Simulation summary

A surface Rh atom (bonded to 9 Rh, and to C and Al of the adsorbate; 0.2 Å above the adsorbate-free surface's top heavy atom; one of 2 alike) beside intact adsorbed AlMe3 on bare Rh(111) (coverage 1.01 per nm²) was studied in PBEsol ΔSCF on r2SCAN+rVV10 geometries (remark: its lab check passed, but had no case like this), where its binding energy Eb of the rhodium 3d5/2 level with respect to the Fermi energy after calibration to one experimental line equals 307.12 eV and its rhodium 3d5/2 core-electron binding energy shift (ΔCEBE) from the same level in the substrate equals -0.09 eV.